Simulation summary

Compound & Case & Functional & Result \\
\hline
[Ru(CH₃N₅)(OH)₂(H₂O)₃]⁺ dissolved in water & octahedral, doublet, ligand bound by 1 ring N, protonated at ring N; ligand, in any protonation state: 5-aminotetrazolate & ωB97M-V/SMD//B3LYP-D4 with no outer waters & net atomic charge of ruthenium from intrinsic atomic orbitals 1.28 e; intrinsic atomic orbital charge on the 5-aminotetrazolate ligand 0.25 e; mean q_IAO per OH ligand -0.51 e; mean IAO partial charge on the H₂O ligands 0.16 e; IAO charge on the most positive H 0.439 e; spin density condensed to the ruthenium atom 0.85 \\
aqueous [Ru(C2H2N3)(H2O)5]⁺ & octahedral, singlet, ligand bound by 1 ring N; ligand, in any protonation state: 1,2,4-triazole & ωB97M-V/SMD//B3LYP-D4 with no outer waters & net atomic charge of ruthenium from intrinsic atomic orbitals 0.88 e; intrinsic atomic orbital charge on the 1,2,4-triazole ligand -0.62 e; mean IAO partial charge on the H₂O ligands 0.15 e; IAO charge on the most positive H 0.434 e \\